Simulation summary

[HLE16] C10H12O8 (P-1) (remark: doubtful): hole conductivity effective mass (directional harmonic mean) = 9.072 m_e
[HSE03] Ag2CaGe2 (I4/mmm): theoretical band gap = 0.0 eV
[r²SCAN] In6N2P3Sb (Pm): optical reflectivity at a wavelength of 589 nm = 30.43 %, n(589 nm) = 3.223, imaginary part of the refractive index at 589 nm = 0.834, n(193 nm) = 1.602, imaginary part of the refractive index at 193 nm = 2.360
[RPA@r2SCAN] ZrMgN2 (P3m1): formation enthalpy = -1.4 eV per atom
[GFN1-xTB (tight binding)] ordered Si0.5Ge0.5 (P3m1): isotropic shear modulus μ (Hill approximation) = 38.02 GPa, modulus of elasticity (Hill average) = 97.80 GPa, C11 = 133.1 GPa, C12 = 53.07 GPa, C13 = 42.53 GPa, C33 = 143.3 GPa
[PET-OMAD-S (machine-learned potential)] AgInS2 (P3m1) (remark: without LO-TO splitting): highest Γ-point phonon frequency = 331 1/cm
[SevenNet-0 (machine-learned potential)] PbYb3C (Pm-3m): lowest zone-centre optic mode frequency (negative when imaginary) = 28.62 1/cm
[PBEsol] CsFeO2 (Fd-3m) (remark: not the ground state; doubtful): volume per atom = 18 Å³ per atom